DFT results

Calculations on Ti-site In in TiSi in Pnma, #62 with PBEsol on r2SCAN geometries (remark: not checked against measurements) yield a defect formation energy of dissolved In, chemical potentials fixed by bulk In and bulk Ti of 4.13 eV.

Calculations on an α-In2Se3-type monolayer of Al2S2Se (S-Al-S-Al-Se from the bottom) (the polar form is the one with its fourfold metal below, uniform polarization reversal at fixed lattice, starting with the fourfold metal below and sixfold above, s is the path length over all atoms) with r2SCAN+rVV10 (remark: not checked against measurements) yield a V(top vacuum) − V(bottom vacuum) at s = 4.45 Å of 2.27 V.

Calculations on Si–Ge bond cleavage in SiH₂(GeH₃)-GeH₃ (a cluster model of SiGe) by HF in aqueous solution (explicit solvation by 4 further H2O, 1 mol dm⁻³ etchant, by an associative mechanism) with PBE0-D3(BJ)/SMD//B3LYP-D4 (remark: this method missed its lab check; a structure keeps a stray imaginary mode; ωB97M-V's barriers for Ge and SiGe are far above those from measured etch rates) yield a free energy of activation ΔG_act (25 °C, max. rise from reactants or any prior minimum) of 101.0 kJ/mol and a log10 k (Eyring, per bond, k in s⁻¹, 25 °C, 1 M etchant) of -4.9.

Calculations on B on Ge's site next to Si on Ge's site in diamond-cubic Ge in Fd-3m (at the measured lattice, charge -1, C3v symmetry, local vibrational mode: the 4th highest of 4) with r²SCAN yield a mode kinetic energy fraction on the defect Si of 0.56, a mode kinetic energy fraction on the defect B of 0.10, a squared amplitude of the normalized mass-weighted eigenvector on a Ge atom 2.45 Å from the defect Si, largest of 3 such values of 0.06, a kinetic energy fraction of the mode localized on the 2nd largest contributor of the 3 Ge neighbors at 2.45 Å from the defect Si of 0.06, a mode KE fraction on one Ge at 2.45 Å from defect Si (3rd highest of 3 values) of 0.06 and a squared amplitude of the normalized mass-weighted eigenvector on a Ge atom 2.17 Å from the defect B, largest of 3 such values of 0.03.

Calculations on the complex formed by Zr-site Al and Hf-site W in ordered Hf₀.₅Zr₀.₅O₂ in Pc, #7 (polar orthorhombic phase, Hf and Zr in alternate (001) planes, charge 0, spin 1/2, about C1 symmetry, nucleus: Zr with 7 O at 2.03 to 2.31 Å, 3.45 Å from the atom with the most spin) with PBEsol on HSE06 geometries (remark: hardly checked against measurements for such a metal; the isotropic part lacks core polarization) yield a b(⁹¹Zr) (axial hf coupling, A∥ = a + 2b) of -0.56 MHz.

With transition-state theory with Eckart tunneling on r2SCAN-D4//ωB97X-D3(BJ), we obtain for the bimolecular oxidative-addition reaction between RhH(PF₃)₃(g) and SiH₄(g) producing RhH₂(SiH₃)(PF₃)₃(g) (remark: the same calculation in ωB97M-V missed its lab check on rates; a far lower saddle may exist; overstated, as the saddle lies below the reactants; may be far slower at low pressure) a log₁₀ of the second-order rate constant (cm³ molecule⁻¹ s⁻¹) in the infinite-pressure limit at 100 °C of -9.4, a log₁₀ of the second-order rate constant (cm³ molecule⁻¹ s⁻¹) in the infinite-pressure limit at 200 °C of -9.5, a log₁₀ of the second-order rate constant (cm³ molecule⁻¹ s⁻¹) in the infinite-pressure limit at 300 °C of -9.8 and a log₁₀ of the second-order rate constant (cm³ molecule⁻¹ s⁻¹) in the infinite-pressure limit at 400 °C of -10.3.

With rev-vdW-DF2//r2SCAN+rVV10, we obtain for the reaction O-Ni(iPr-amd)* + N2H4 → O-Ni(NHNH2)* + HiPr-amd (co-reactant's ligand exchange; following O-H* + Ni(iPr-amd)2 → O-Ni(iPr-amd)* + HiPr-amd; the grafted Ni is bonded to one O and one OH of the surface; iPr-amd = N,N'-diisopropylacetamidinato) on α-cristobalite SiO₂(101) surface with a single-silanol density of 4.9 nm⁻² (cell cross-section 1.63 nm² parallel to the surface) (remark: r2SCAN+rVV10 missed its lab check on barriers; a higher saddle may lie on the way; a spin crossing wasn't calculated; the path ends above the lowest product, and the step's own rise may be far lower; the reference surface isn't in its lowest form; the reference surface relaxed to a lower form; the surface rearranged as it relaxed) an overall kinetic barrier for reaction and desorption (largest cumulative climb between any state and a later one) of 2.40 eV.

Calculations on the reaction Zn(py)* + pyridine(g) → Zn(py)2* (py = pyridine) at a top Zn atom (originally bonded to 4 Cl) on δ-ZnCl₂ (100) slab (simulation cell with a 1.82 nm² cross-section parallel to the surface) with r2SCAN+rVV10 (remark: not checked against measurements) yield a reaction energy of the ligand's uptake of -0.90 eV.

With r2SCAN+rVV10 with HSE06 band edges, we obtain for Pb-site Mo in galena (PbS) (remark: a further charge may be stable; this method missed its lab check) a lowest stable defect charge state of 0.00 e.

Calculations on the complex formed by Hf-site Al and Hf-site W in monoclinic HfO₂ (most stable geometry for each charge state) with r²SCAN (remark: not checked against measurements) yield a charge-state -1 relaxation volume, Fermi level pinned to the valence band edge of -5.9 Å^3 and a relaxation volume in charge state -1 with the Fermi level at the conduction band minimum of -6.8 Å^3.

With HSE06, we obtain for C-site Nb in Si₂CN₄ in Aea2, #41 (remark: less sure for a partly filled d or f shell; the host's gap may be too narrow; this method missed its lab check) an ε(1+/2+) − E_v of 0.39 eV, an E_c − ε(1+/2+) of 5.40 eV, an ε(1-/1+) − E_v of 3.29 eV and an E_c − ε(1-/1+) of 2.49 eV.

With r2SCAN+rVV10, we obtain for a surface Ga atom (bonded to 3 O, and to O of the adsorbate; 0.2 Å below the adsorbate-free surface's top heavy atom) beside intact adsorbed hexafluoroacetylacetone (enol) on bare β-Ga2O3(010) (coverage 0.73 per nm²) (remark: the surface is metastable, as it has a lower form; at best metastable, as a reacted form is lower; a bond of the surface opens) a smallest bond length d(Ga–O) of 1.75 Å, a d_max(Ga–O) of 1.87 Å and a substrate–adsorbate bond distance d(Ga–O) of 2.02 Å.